Calculated properties

formula  method  remark  hopping rate per path along the step edge, at its foot, at 25 °C [s⁻¹]  hopping rate per path along the step edge, at its foot, at 100 °C [s⁻¹]  hopping rate per path along the step edge, at its foot, at 250 °C [s⁻¹]  hopping rate per path along the step edge, at its foot, at 400 °C [s⁻¹]
isolated Zr adatom at a close-packed step edge of Pt(100)  transition-state theory on r2SCAN+rVV10  this method missed its lab check on barriers; the adatom is metastable, as it's lower once it enters or rearranges the surface  0.041  27  43000  2.6e+06
lone Ta adatom at a square-microfaceted A step on Ir(111)  transition-state theory on RPBE with r2SCAN+rVV10's prefactor  the same calculation in r2SCAN+rVV10 missed its lab check on barriers  0.00011  0.22  1300  160000
a single Ru adatom at an A step (with a square microfacet), with Co in every third site of its edge, of Ru(0001)  transition-state theory on r2SCAN+rVV10 with PBEsol's prefactor  this method missed its lab check on barriers; the program warned about an electronic state; functionals disagree on its spin; the added element's arrangement is assumed  1.8e-07  0.0015  47  15000
lone Zn adatom at a square-microfaceted A step on Cu(111)  transition-state theory on RPBE with r2SCAN+rVV10's prefactor  the same calculation in r2SCAN+rVV10 missed its lab check on barriers  1.1e+09  5.4e+09  3.5e+10  9.7e+10
a single Al adatom at an A step (with a square microfacet), with Zn in every second site of its edge, of Al(111)  transition-state theory on PBEsol with r2SCAN+rVV10's prefactor  the same calculation in r2SCAN+rVV10 missed its lab check on barriers; the adatom is metastable, as it's lower once it enters or rearranges the surface; the added element's arrangement is assumed  1.1e+06  2.6e+07  8.9e+08  6.4e+09